Calculated properties

a regular Si-O bond near the interface of HfSiO4 on Si(001), 0.1 Å into the Si from interface 1, the upper (001) face of Si against HfSiO4, total charge 0, reaction: Si-O + HF → Si-F + H-O | r2SCAN (remark: one path at one site in one model; the end is hardly a minimum; not checked against measurements) | Ea,rev 0.00 eV | energy of reaction (final minus initial state) 1.62 eV
amorphous Si2N2O surface with 1.7 NH2/nm², 3.4 OH/nm² and 3.4 NH/nm², etch step (*N)(*O)2Si(NH2) + HCl(g) → (*N)(*O)2SiCl + NH3(g) (HCl replacing NH2), at the Si that starts bonded to O at 1.63, O at 1.64, N at 1.71 and N at 1.72 Å, whose 1.71 Å bond breaks, 1.18 nm² cell | rev-vdW-DF2//r2SCAN+rVV10 (remark: r2SCAN+rVV10 missed its lab check on barriers; a higher saddle may lie on the way; its edge-sharing tetrahedra may be unusually reactive; one patch of a glass that a learned potential made; one site of one small amorphous model; the saddle covers only a later part of the step; the saddle covers only part of the step; the surface is metastable, as it has a lower form) | reverse barrier from the adsorbed products 0.74 eV
an O vacancy near the interface of HfO2/SiO2 on Si0.5Ge0.5(001) strained to Si, 0.3 Å into the Si0.5Ge0.5 from interface 1, the upper (001) face of Si0.5Ge0.5 against SiO2, total charge +1, reaction: Si-H-Si → Si-Si + H on a nearby anion | r2SCAN (remark: one path at one site in one model; the products have a lower arrangement; not checked against measurements) | Ea,rev 1.32 eV | energy of reaction (final minus initial state) 0.89 eV
Si dangling bond with three O back-bonds near the nitrided SiO2/Si0.75Ge0.25(110) interface, with the Si0.75Ge0.25 strained to Si, 6.1 Å into the amorphous SiO2 from interface 1, total charge 0, reaction: Si• + H2O → Si-OH + H | HISS (remark: one path at one site in one model; the bonds that change differ from those named; only one step of a longer route, starting from an intermediate; the products have a lower arrangement; not checked against measurements) | Ea,rev 1.09 eV
undercoordinated Si atom with three O neighbours near the interface in model 4 of SiO2 on Si(001), 3.8 Å into the amorphous SiO2 from interface 1, total charge +1, reaction: Si-H + H on an anion → bare Si + H2 | HISS (remark: one path at one site in one model; the bonds that change differ from those named; the same calculation in HSE06 missed its lab check) | Ea,rev 0.89 eV
adsorbate-free GaSb(110), etch step *GaBr + HBr(g) → *GaBr-Br + H (on 1 Sb), where Br is shared with Ga (HBr splitting its H-Br bond; once the site has reacted with 1 HBr), 1.58 nm² cell | r2SCAN+rVV10 (remark: not checked against measurements; a barrierless path may exist; a higher saddle may lie on the way; the molecule first splits at other atoms; the saddle covers only a later part of the step; the saddle covers only part of the step) | Ea,rev 0.15 eV
α-quartz SiO2(0001) with 9.7 geminal silanols per nm², etch step (*O)2SiF2 + CH3F(g) → (*O)SiF3 + *OCH3 (CH3F breaking the Si-O back bond), 1.44 nm² cell | RPBE//r2SCAN+rVV10 (remark: r2SCAN+rVV10 missed its lab check on barriers) | Ea,rev 1.12 eV
Si0.5Ge0.5(100)-(2×1), with one Cl on each dimer atom, etch step (*Si)GeCl3 + Cl(g) → *Si• + GeCl4(g) (Cl• breaking the last Ge-Si back bond, from the Ge side; once the site has reacted with 2 Cl2), at a site where one Ge atom starts bonded to Cl at 2.17, Cl at 2.17, Cl at 2.17, Si at 2.52 Å, 1.22 nm² cell | r2SCAN+rVV10 (remark: this method missed its lab check on barriers; includes the strain of a crowded layer; its electronic state is in doubt; one random arrangement of the alloy; semilocal DFT tends to lower or remove radicals' barriers) | reverse barrier from the adsorbed products 3.68 eV
Si DB backed by three C atoms near the 4H-SiC(0001)/Al2O3 interface, 0.9 Å into the 4H-SiC from interface 1, the Si face, (0001), of 4H-SiC against Al2O3, total charge +1, reaction: Si-H → bare Si + H in a nearby bond | HSE06 (remark: one path at one site in one model; the end is hardly a minimum; this method missed its lab check) | Ea,rev 0.02 eV
unsaturated bond on a Si atom bonded to three other Si atoms, close to the interface of Al2O3 on Si(001), 0.5 Å into the Si from interface 2, the lower (001) face of Si against Al2O3, total charge +1, reaction: Si-H → bare Si + H in a nearby bond | HISS (remark: one path at one site in one model; the same calculation in HSE06 missed its lab check) | Ea,rev 0.85 eV
(0001)-oriented α-Al2O3 with a hydroxylated surface, 15.3 bridge-bonded OH per nm², reaction O-H* + O-SiH(NMe2)2* → (O)2SiH(NMe2)* + HNMe2 (later ligand exchange; following O-H* + SiH(NMe2)3 → O-SiH(NMe2)2* + HNMe2; the grafted Si is bonded to one O of the surface), 1.37 nm² cell | HSE06-D3(BJ)//r2SCAN+rVV10 (remark: r2SCAN+rVV10 missed its lab check on barriers; a higher saddle may lie on the way; a lower path may exist; other bonds change too; the by-product is still bonded) | reverse barrier from the adsorbed products 0.72 eV